Calculated properties

η-AuSn4 (space group Ccce), (001) surface, 6.5 Å film by DFT-PBEsol => electron work function 4.06 eV
monoclinic InRbBr4 (space group No. 14) by DFT-r2SCAN => enthalpy of formation -1.44 eV/atom
CoFe (space group C2/m), (100) surface, 16.9 Å film by DFT-PBE => mean distance to the closest neighbouring atom 2.422 Å, film thickness t from the outermost nuclear positions 15.55 Å, minimum nearest-neighbour distance 2.375 Å
trigonal TaGeSi (space group No. 153) by DFT-PBEsol => lattice parameter a 4.853 Å, lattice parameter c 6.644 Å
A15 Nb3Sb, neutral vacant Sb site (VSb), 32-atom supercell, Nb-rich conditions by SevenNet-0 (machine-learned potential) => formation energy E_f 2.13 eV
high-temperature clinoenstatite (magnesium metasilicate) (space group No. 15), (001) slab, 7.4-Å-thick slab by DFT-PBEsol => mean distance to the closest neighbouring atom 1.696 Å, film thickness t from the outermost nuclear positions 6.162 Å, minimum nearest-neighbour distance 1.557 Å
Ba3Sr2CdO6 (space group Pmmm) by PBE+D3 => V/N 18.7 Å³ per atom
rhombohedral Al2CS (11-20) surface (space group No. 166), 4.8-Å-thick slab by DFT-PBE => D(E) averaged from about 0.2 eV below to about 0.2 eV above E_F 0.260 states/eV per atom
CdI2-type platinum dioxide by DFT (LDA) (remark: doubtful: it includes the strain energy of another functional's geometry) => enthalpy of formation -0.76 eV/atom; vs measured: PtO2 (phase not stated): formation enthalpy -0.464 eV/atom (298 K)
tetragonal Co2CaP2 (100) surface (space group No. 139), 5.7-Å-thick slab by DFT (LDA) => D(E) averaged from about 0.2 eV below to about 0.2 eV above E_F 0.530 states/eV per atom, maximum atom-resolved spin moment 0.000 μ_B
monoclinic Ni2PdTiSi4 (space group No. 6) by DFT-PBE (remark: doubtful: it includes the strain energy of another functional's geometry) => enthalpy of formation -0.38 eV/atom
tetragonal Al2Mg (space group No. 141), substitutional Zn on the Al site (ZnAl), +1.5% biaxial strain in the (001) plane, 1/16 doping by DFT-PBE => D(E) averaged from about 0.4 eV below to about 0.4 eV above E_F 0.403 states/eV per atom
rhombohedral Al2PAs (11-20) surface (space group No. 160), 13.9-Å-thick slab by DFT-HSE06 => calculated E_g 1.60 eV
monoclinic Ni3PtTi4Si4 (space group No. 6), neutral vacant Si site (VSi) (site 1 of 4), 24 atoms per supercell by DFT-PBEsol => D(E) averaged from about 0.4 eV below to about 0.4 eV above E_F 0.682 states/eV per atom
Hf3Zr2TiN6 (space group P2/m) by DFT-PBEsol => V/N 11.2 Å³ per atom
zirconia (ZrO2), slab cut parallel to the (100) plane, thickness t ≈ 10 Å by DFT-PBEsol => electron affinity χ 3.79 eV
monoclinic Ga3In3P2Sb4 (space group No. 8) by DFT-PBE => enthalpy of formation -0.15 eV/atom
InGaTeS (space group R3m) by MACE-MPA-0+D3(BJ) (machine-learned potential) (remark: doubtful: the cell and its end members may not have kept one structure) => alloy formation enthalpy from the R3m parent compounds InGaS2 and InGaTe2 68.25 meV atom⁻¹
antimony selenide (Sb2Se3), two-dimensional crystal by PBE+D3(BJ) => ionisation energy 5.33 eV
β-gallium oxide (100) surface, 12.1-Å-thick slab by HSE06@PBE => calculated E_g 3.66 eV; vs measured: bulk Ga2O3 (β, C2/m): optical gap 4.7 eV (single crystal, (100) face, UV transmission)
marcasite-type ruthenium diantimonide, substitutional Ag on the Ru site (AgRu), on 1 of 8 sublattice sites by PET-OMat-S (machine-learned potential) => substitutional energy 1.39 eV
trigonal Al2GaPAs2 (11-20) surface (space group No. 156), 5.9-Å-thick slab by HSE06@PBE => electron affinity χ 4.81 eV
trigonal WSSe (space group No. 164), two-dimensional crystal, 3-layer-thick film by DFT (LDA) => cleaving energy 0.20 J m-2
rhombohedral Al2InScO6 (space group No. 146), substitutional W on the Sc site (WSc), on 1 of 4 sublattice sites by DFT-PBE => lattice parameter a 5.169 Å, lattice parameter c 13.46 Å, average distance from the dopant site to its 6 nearest neighbors 2.120 Å, ΔV_atom/V_atom 0.734 %